First-principles data

Compound & System & Method & Remark & ΔE_BM (pristine host, rigid-band model, equal electron density) [eV] & Rigid-band conductivity effective mass of the pure host at the same free-electron density [m₀] & Unscreened intraband plasma energy ħω_p of the dopant-free host with the Fermi level rigidly shifted to the same electron density [eV] \\
\hline
Zn-site-doped ZnO (P63mc, [In]/([In]+[Zn]) = 2.78%, N_In = 1.2×10²¹ cm⁻³) & periodic array of neutral dopants, at the undoped r2SCAN lattice, no spin-orbit coupling & HSE06 on r2SCAN geometries & this method missed its lab check & 1.320 & 0.447 & 1.90 \\
InAs (space group F-43m) doped with 5.6×10²⁰ cm⁻³ Sn occupying 3.12% of the In sublattice & periodic array of neutral dopants, at the undoped r2SCAN+rVV10 lattice, no spin-orbit coupling & TASK on r2SCAN geometries & the same calculation in HSE06 missed its lab check & 1.381 & 0.263 & 1.71 \\
β-Ga₂O₃:H (C2/m, [H] = 6.3×10²⁰ cm⁻³, on 1.11% of O sites) & periodic array of neutral dopants, site beside 3 Ga (1 of them tetrahedral), at the undoped r2SCAN lattice, site symmetry m, no spin-orbit coupling & LAK on r2SCAN geometries & the same calculation in HSE06 missed its lab check; another form is close in energy, and other methods may prefer it & 0.828 & 0.393 & 1.49 \\
GaAs (space group F-43m) doped with 3.4×10²⁰ cm⁻³ S occupying 1.56% of the As sublattice & periodic array of neutral dopants, at the undoped r2SCAN lattice, no spin-orbit coupling & TASK on r2SCAN geometries & the same calculation in HSE06 missed its lab check & 0.592 & 0.189 & 1.58 \\